Simulation summary

crystal  system  method  remark  relaxation volume (charge -1, Fermi level at the valence band top) [Å³]  relaxation volume (charge -1, Fermi level at the conduction band bottom) [Å³]  slope of the formation energy with tensile biaxial strain in the (001) plane (charge -1, Fermi level at the valence band top) [meV/%]  slope of the formation energy with tensile strain under uniaxial stress along [100] (charge -1, Fermi level at the valence band top) [meV/%]
baddeleyite-type HfO2  Mg–H defect pair (Mg_Hf–H_i), lowest-energy structure taken separately for each charge  DD-r2SCAN  not checked against measurements  2.0  0.8  -25  -71
4H-SiC  Au-on-Si substitution, lowest-energy structure taken separately for each charge  DFT-r2SCAN  not checked against measurements  9.5  9.2  -138  -55